1. Ca2PbBr6 [C2/m], +2.4% biaxial strain in the (001) plane: r2SCAN+rVV10 calculated band gap 3.72 eV
2. BaIn2 [Imma], +1.5% biaxial strain in the (001) plane: DFT-r2SCAN calculated band gap 0.00 eV
3. Sc2AlN3 [No. 139], +1% (001) biaxial strain: optB86b-vdW calculated band gap 0.28 eV
4. Cu2Ga2SeTe3 [C2], -1.2% biaxial strain in the (001) plane: DD-r2SCANH calculated band gap 1.23 eV
5. TaTiSi [No. 189]: DFT-PBEsol calculated band gap 0.00 eV
6. ordered Ba0.75Sr0.25 [No. 221]: DFT-r2SCAN calculated band gap 0.00 eV
7. Pd4Au [No. 71], +1.5% (010) biaxial strain: HSEsol calculated band gap 0.00 eV
8. HfPt3S8 [No. 164], in the TiPt3S8 lattice: HSEsol calculated band gap 0.81 eV
9. zincblende gallium antimonide [No. 216], +2% (001) biaxial strain: DFT-HSE06 calculated band gap 0.47 eV [measured: unstrained GaSb (cubic, F-43m): band gap 0.7 eV (300 K)]
10. Sc2RuIn [No. 123], 3 GPa: DFT-r2SCAN calculated band gap 0.00 eV
11. scheelite strontium tungstate, +1.5% strain applied along the [110] axis: DFT-HSE06 calculated band gap 6.04 eV
12. CsBrF2 [P63/mmc]: DFT-HSE06 calculated band gap 4.91 eV